Computed values

When gaseous C4H2 (name: butadiyne) is calculated with r²SCAN-D4//ωB97X-D3(BJ) (remark: this method's mean absolute error is over its lab check's limit; the ion is at best metastable), the adiabatic electron affinity is 0.04 eV.

We ran B2GP-PLYP-D3(BJ)//ωB97X-D3(BJ) on gaseous Ir(Me-amd)2 (name: bis(N,N'-dimethylacetamidinato)iridium) (remark: not checked against measurements; more diffuse functions might bind the anion more) and found that its adiabatic electron affinity is 0.26 eV and its anion vertical detachment energy is 0.38 eV.

We ran B2GP-PLYP-D3(BJ)//ωB97X-D3(BJ) on gaseous AlMe(AsH3) (name: (arsine)(methyl)aluminium) (remark: not checked against measurements; more diffuse functions might bind the anion more; the ion is at best metastable) and found that its adiabatic electron affinity is 0.04 eV and its anion vertical detachment energy is 0.26 eV.

When gaseous Zr(OMe)3(SMe) (name: (methanethiolato)trimethoxozirconium) is calculated with PBE0-D3(BJ)//ωB97X-D3(BJ) (remark: not checked against measurements; the ion is at best metastable; a dipole-bound anion wouldn't show in this basis), the adiabatic electron affinity is -0.09 eV.

We ran ωB97M-V//ωB97X-D3(BJ) on gaseous ZnH(vinyl) (name: hydrido(vinyl)zinc) (remark: not checked against measurements; more diffuse functions might bind the anion more; the ion is at best metastable) and found that its adiabatic electron affinity is -0.40 eV and its anion vertical detachment energy is 0.16 eV.

We ran ωB97M-V//ωB97X-D3(BJ) on gaseous SbH(NHMe) (name: hydrido(methylamido)antimony) (remark: not checked against measurements) and found that its adiabatic electron affinity is 1.10 eV.

We ran PBE0-D3(BJ)//ωB97X-D3(BJ) on gaseous MgH2 (name: magnesium dihydride) (remark: not checked against measurements; the ion is at best metastable) and found that its adiabatic electron affinity is 0.23 eV and its anion vertical detachment energy is 0.69 eV.

When gaseous CF3OCHF2 (name: difluoromethyl trifluoromethyl ether) is calculated with ωB97M-V//ωB97X-D3(BJ) (remark: not checked against measurements), the adiabatic electron affinity (the anion is in loosely held pieces) is 0.44 eV.

When gaseous CH3CHOCH2CH3 is calculated with ωB97M-V//ωB97X-D3(BJ) (remark: not checked against measurements; the ion is at best metastable), the adiabatic electron affinity is -0.21 eV.

When gaseous SiFCl2 (name: dichlorofluorosilyl radical) is calculated with r²SCAN-D4//ωB97X-D3(BJ) (remark: this method's mean absolute error is over its lab check's limit), the adiabatic electron affinity is 2.57 eV.

We ran ωB97M-V//ωB97X-D3(BJ) on gaseous Ga(OSiH3) (name: (siloxo)gallium) (remark: not checked against measurements; more diffuse functions might bind the anion more; the ion is at best metastable) and found that its adiabatic electron affinity is -0.08 eV and its anion vertical detachment energy is 0.10 eV.

We ran B2GP-PLYP-D3(BJ)//ωB97X-D3(BJ) on gaseous Hf(NH2)(NMe2) (name: amido(dimethylamido)hafnium) (remark: not checked against measurements; more diffuse functions might bind the anion more) and found that its adiabatic electron affinity is 0.02 eV and its anion vertical detachment energy is 0.12 eV.

When gaseous SeOCl2 (name: dichlorooxoselenium) is calculated with B2GP-PLYP-D3(BJ)//ωB97X-D3(BJ), the adiabatic electron affinity is 2.82 eV.

When gaseous Zn(NHtBu)2 (name: bis(tert-butylamido)zinc) is calculated with ωB97M-V//ωB97X-D3(BJ) (remark: not checked against measurements; the ion is at best metastable), the adiabatic electron affinity is -0.18 eV and the anion vertical detachment energy is 0.85 eV.

When gaseous SnMe3(SiH3) (name: trimethyl(silyl)tin) is calculated with PBE0-D3(BJ)//ωB97X-D3(BJ) (remark: not checked against measurements; the ion is at best metastable), the adiabatic electron affinity is -0.20 eV and the anion vertical detachment energy is 0.98 eV.

When gaseous C6H7 (SMILES [CH]1C=CC=CC1) is calculated with ωB97M-V//ωB97X-D3(BJ) (remark: not checked against measurements), the adiabatic electron affinity is 0.47 eV.